DFT results

Within DFT (r2SCAN), BiPdTi4 in C2/m is found to have a density of states at the Fermi level with spin-orbit coupling of 0.88 per eV per atom.
Y2Bi4S9 in P-3c1 was studied in r2SCAN+rVV10, where its average Bader charge of Y equals 2.04 e, its average Bader charge of Bi equals 1.44 e and its average Bader charge of S equals -1.09 e.